Calculated properties

HSE12 run on Ba5Cr5O14 in P-3m1, Ta substituting for Cr (site 3 of 3), 1 in 5 (remark: not the ground state; doubtful: the run may have ended in a false, metastable or unconverged electronic or spin state) finished: calculated widest gap in the density of states around EF = 3.286 eV, calculated energy separation between the highest filled and lowest empty states = 3.286 eV, total spin magnetic moment of the cell = 9 μB
DFT-PBEsol run on strontium scandate in Fd-3m, V_Sc^{0} center, supercell of 56 atoms finished: average nearest-neighbor outward relaxation at the defect site = 0.407 angstrom, maximum host-atom displacement = 0.437 angstrom
DFT-r2SCAN run on Y4PtIn3 in P4/mmm, (110) surface, 12.5 Å film finished: calculated bandgap energy = 0.0 eV
DFT-PBEsol run on KYSiS4 in P21 finished: calculated widest gap in the density of states around EF = 2.679 eV, calculated energy separation between the highest filled and lowest empty states = 2.679 eV
DFT-r2SCAN run on rock-salt NaCl in Fm-3m finished: calculated bandgap energy = 6.0 eV; vs expt.: band gap 9.0 eV (approximate value)
MACE-MPA-0 (machine-learned potential) run on Mg4Pd5Bi in P4/mmm finished: mean atomic volume = 17 Å³/atom
DFT-HSE06 run on Y5Cu4Al in P4/mmm, (110)-oriented surface, 9.7 Å thick (remark: doubtful: it includes the strain energy of another functional's geometry) finished: surface energy γ = 1.2 J/m2
r²SCAN+D3(BJ) run on BaPt2Cd4 in P42/mnm, Zn_Cd center, substituted fraction x = 1/16 finished: ΔE_sub = 0.0 eV
DFT-PBEsol run on τ-MnAl in P4/mmm, Fe substituting for Al, 1 in 16 finished: density of electronic states g(E) within roughly 0.4 eV on either side of the Fermi level = 0.629 states/eV per atom, spin polarization around the Fermi energy = -33.20 %, maximum local spin moment = 2.337 μB
DFT-HSE06 run on ordered Ga0.75Al0.25P0.75Sb0.25 in Pmm2, P_i^{0} center, supercell of 32 atoms finished: calculated widest gap in the density of states around EF = 1.197 eV, calculated energy separation between the highest filled and lowest empty states = 0.000 eV
DFT-r2SCAN run on BaSe2S in P-421m (remark: doubtful: two programs disagree under PBEsol) finished: direction-averaged hole mass mh (harmonic mean) = 0.968 m₀
DFT (LDA) run on ordered CdS0.2Te0.8 in R3m (remark: doubtful: it includes the strain energy of another functional's geometry) finished: enthalpy of formation = -0.4 eV/atom
OFR2 run on MgLa3Al, (001) slab, film thickness ca. 11 Å, Miller indices {110} referred to the underlying tetragonal lattice finished: calculated bandgap energy = 0.0 eV
HSE06+D3(BJ) run on ordered MoSe1.5S0.5 in P-1 finished: mean atomic volume = 19 Å³/atom
DFT-HSE06 run on rhombohedral tetracesium lead hexabromide, Cu_Pb center, substituted fraction x = 1/4 finished: ΔE_sub = 2.1 eV
DFT-HSE06 run on orthorhombic palladium monosilicide, (110)-oriented surface, 4.4 Å thick finished: calculated bandgap energy = 0.0 eV; vs expt.: bulk PdSi (B31, Pnma): band gap 0 eV (a metal, no gap)